According to r2SCAN, an O atom (bonded to 4 In at 2.07 to 2.41 Å) in amorphous InGaZnO4 generated with a cooling rate of 270 K/ps (defect-free, melt-quenched sample 7) (remark: such values missed their lab check; a learned potential made the glass) has a ¹⁷O C_Q of -3.07 MHz and an asymmetry parameter η of the electric field gradient tensor of 0.37.